Q: What does HSE06 on r2SCAN geometries give for an In atom (with a share of the trapped electrons; neighbours O at 2.10, 2.17, 2.23 and 2.36 Å; nearest metal In at 2.80 Å; 4.63 Å from the defect) at interstitial H (charge -1; as a hydroxyl; nearest metals Ga at 2.4 Å, In at 2.6 Å, In at 2.8 Å, Ga at 2.8 Å and In at 2.8 Å) in amorphous InGaZnO₄ with a low mass density of 5.53 g cm⁻³ (remark: such values missed their lab check, which had only other elements; a learned potential made the glass; the structure isn't a minimum in HSE06; metals trap two of the electrons, and in HSE06 such forms are almost never as stable as charge +1; includes a lasting rearrangement of the glass; the sign means little, as η is near 1)?
A: The quadrupole coupling C_Q of ¹¹⁵In is -254 MHz and the field-gradient asymmetry η is 0.89.